Computed values

Crystal  Space group  Functional  Bulk modulus [GPa]
orthorhombic Ga2Ni3Ge  P212121, no. 19  r²SCAN  162
rhombohedral Bi2AgTe4  R-3m, no. 166  r2SCAN+rVV10  38
bulk Janus 2H-molybdenum sulfide selenide  -  r2SCAN+rVV10  55
KNb13O33  Pmmm  GGA-PBEsol  70
monoclinic MnCoCu2O4  P2/m, no. 10  r2SCAN+U  153
Heusler MnCo2Si  -  r²SCAN  238
monoclinic copper(II) hydrogen sulfate (Cu(HSO4)2)  P21/c, no. 14  GGA-PBEsol  28
trigonal Zr6Y2SrN9  P-3m1, no. 164  r²SCAN  215
trigonal Ta3NaN4  P-3m1, no. 164  r²SCAN  209
triclinic TcZr3Y11NaO24  P1, no. 1  r²SCAN  131
tetragonal CO4SF2  P-421m, no. 113  r2SCAN+rVV10  11
orthorhombic Ti3Zn2O8  Cmc21, no. 36  r²SCAN  159
monoclinic Zr2O2SeS  P21, no. 4  r2SCAN+rVV10  141
triclinic Nb10O23  P-1, no. 2  r²SCAN  182
monoclinic InBiO4  P2/c, no. 13  r²SCAN  146
monoclinic Al2AgNaO4  Pc, no. 7  r2SCAN+rVV10  109
hexagonal Re2ZnN4  P63/mmc, no. 194  r²SCAN  216
BaLaPd4Si4  P4/mmm  r²SCAN  72
orthorhombic Ga2Zr6Sc3Ge6Te  Pmmn, no. 59  r2SCAN+rVV10  99
cubic NiCe4Sb4  P-43m, no. 215  r²SCAN  57
tetragonal Al3Rb6H4F11  P4/mmm, no. 123  r²SCAN  27
trigonal GaHgIO6  P-31c, no. 163  r2SCAN+rVV10  129
orthorhombic GeSi9  C2221, no. 20  r2SCAN+rVV10  92
trigonal In19As14Te7  P31m, no. 157  r²SCAN  37